First-principles data

ωB97M-V//ωB97X-D3(BJ) gives gaseous FeF⁻ (anion of: iron monofluoride) a ground-state spin multiplicity of 5.
ωB97M-V//ωB97X-D3(BJ) gives gaseous Mo(Me-amd)2 (name: bis(N,N'-dimethylacetamidinato)molybdenum) a ground-state spin multiplicity of 5.